Simulation summary

crystal & system & functional & remark & result \\
\hline
Zr in place of Hf at the 180° domain wall on (110) in polar orthorhombic (Pca21) Hf0.5Zr0.5O2 & with the tetragonal pattern reversed and the polar layers in register, cations ordered in planes that alternate along c, charge 0, defect at (0, 0, 0) of the non-polar parent's cell, one defect per 74 Å² of wall, wall moving with oxygen crossing the cation plane & HSE06 on r2SCAN+rVV10 geometries & not checked against measurements; depends on the cell's width & barrier for the wall to step through the defect (easier direction) 0.254 eV; barrier for the wall to step through the defect (harder direction) 0.255 eV; highest overall climb for the wall to pass the defect (easier direction) 0.284 eV; highest overall climb for the wall to pass the defect (harder direction) 0.285 eV; barrier for the same area of wall without the defect 0.283 eV \\
Nb substituting for Ti at the 180° domain wall on (100) in tetragonal PbTiO$_{3}$ & biaxially clamped to SrTiO$_{3}$ along a and b, defect charge state +1, located at (0.5, 0.5, 0.5) of the paraelectric parent cell, periodic wall area 65 Å² per defect, wall moved without bending & LDA on r2SCAN+rVV10 geometries & not checked against measurements; uncorrected for its images' field, which can attract the wall; may not be converged with the cell's length & barrier for the wall to step through the defect (easier direction) 0.338 eV; barrier for the wall to step through the defect (harder direction) 0.340 eV; highest overall climb for the wall to pass the defect (easier direction) 0.387 eV; highest overall climb for the wall to pass the defect (harder direction) 0.389 eV \\
C in place of N at the 180° domain wall on (21-30) in wurtzite AlN & an IDB* with a kink every 2½ cells, whose step moves those kinks, charge -1, one defect per 123 Å² of wall & HSE06 on r2SCAN+rVV10 geometries & not checked against measurements; uncorrected for its images' field, which can attract the wall & barrier for the wall to step through the defect (easier direction) 1.083 eV; barrier for the wall to step through the defect (harder direction) 1.084 eV; highest overall climb for the wall to pass the defect (easier direction) 1.517 eV; highest overall climb for the wall to pass the defect (harder direction) 1.529 eV \\
zinc on the lithium sublattice at the 180-degree (11$\bar{2}$0) domain wall in R3c-phase LiNbO$_{3}$ & on the Y wall with the defect in charge state +1 at (0.25, 0.25, 0.25) of the paraelectric parent's rhombohedral cell, one defect every 82 Å² of wall & LDA on r2SCAN+rVV10 geometries & not checked against measurements; uncorrected for its images' field, which can attract the wall & barrier for the wall to step through the defect (easier direction) 0.162 eV; barrier for the wall to step through the defect (harder direction) 0.169 eV; highest overall climb for the wall to pass the defect (easier direction) 0.200 eV; highest overall climb for the wall to pass the defect (harder direction) 0.210 eV \\